[DFT-LDA] orthorhombic SnZr (Cmcm): density of states within about 0.4 eV of the Fermi level = 0.495 states/eV per atom
[TM] tetragonal Nb₂TaGe₂ (P4/mbm) (remark: doubtful: it includes the strain energy of another functional's geometry): formation energy = -0.6 eV per atom
[DFT (PBEsol)] tetragonal MnNdGe (P4/nmm) (remark: not the ground state): volume = 19 Å³ per atom
[HSE06 hybrid DFT] tetragonal AlMo₂Nb (P4/mmm): calculated band gap = 0.0 eV
[MACE-MPA-0 (machine-learned potential)] tetragonal HgBeGe₂As₄ (I4̄): volume = 23 Å³ per atom
[PBEsol+D3(BJ)] tetragonal CdBaSb₂ (P4/nmm): calculated band gap = 0.0 eV
[PBEsol+DMFT] TiMoCN (P-3m1): largest lasting moment of a d shell in the paramagnet = 0.208 μB, largest instantaneous moment of a d shell = 1.724 μB, mass enhancement of the quasiparticles = 1.208
[DFT-LDA] GeP, sheet, two layers, parallel, P over a deeper P: electron affinity = 4.6 eV
[SevenNet-0 (machine-learned potential)] orthorhombic Pb₂CaSe₃ (Immm): elastic Debye temperature = 196.7 K
[HSEsol] orthorhombic YSeS (Pmmm), 1/1 superlattice: onset of strong absorption (10 per μm) = 3.619 eV, reflectance at 589 nm = 21.97 %, refractive index at 589 nm = 2.764, extinction coefficient at 589 nm = 0.038, refractive index at 193 nm = 2.458, extinction coefficient at 193 nm = 1.891
[TASK] orthorhombic AgLaO₃ (Ama2): median energy of the optical transitions = 4.097 eV
[DFT (PBEsol)] orthorhombic CoMoTaTi (Imm2): magnetic moment = 0.1 μB per atom
[PET-OMAD-S (machine-learned potential)] AgAuIn4 (P-6m2), 1 + 1 superlattice: elastic Debye temperature = 136.6 K
[AM05] orthorhombic GaAlS₂Te (Imm2), 1/1 superlattice: formation energy = -0.7 eV per atom
[PET-MAD-S 1.6 (machine-learned potential)] monoclinic Mo₂NbZrSiGe (Pm), 1/1 superlattice: elastic Debye temperature = 448.2 K
[HSE06 hybrid DFT] ScCoBC (Pmm2), 1 + 1 superlattice: bulk modulus = 168 GPa
[optPBE-vdW] tetragonal Ir₂FeMo (P4/mmm): density of states within about 0.4 eV of the Fermi level = 0.904 states/eV per atom
[WC] rhombohedral ordered Mo₀.₅W₀.₅B₂ (R3m), 1/1 superlattice: density of states within about 0.4 eV of the Fermi level = 0.288 states/eV per atom
[DFT (PBEsol)] monoclinic HfSc₃ (P2₁/m): volume = 23 Å³ per atom
[DFT (PBEsol)] trigonal Zn₂Ni₂Ge (P3̄m1): density of states within about 0.4 eV of the Fermi level = 0.457 states/eV per atom, shear modulus (Hill average) = 60.33 GPa, Young's modulus (Hill average) = 158.4 GPa, elastic constant C11 = 230.4 GPa, elastic constant C12 = 115.3 GPa, elastic constant C13 = 85.19 GPa
[SG4] orthorhombic WHfSi (Pnma): reflectance at 589 nm = 51.99 %, refractive index at 589 nm = 3.883, extinction coefficient at 589 nm = 2.917, refractive index at 193 nm = 2.000, extinction coefficient at 193 nm = 2.263
[HSE06 hybrid DFT] orthorhombic Pt₃Al₃Nb₂ (Pmmm), 1/1 superlattice: volume = 16 Å³ per atom
[TASK] tetragonal SnVO₄ (P4̄2₁m), 2/2 superlattice (remark: doubtful): electron effective mass = 4.30 electron masses
[DFT (PBEsol)] rhombohedral CsHoSe₂ (R3̄m): volume = 31 Å³ per atom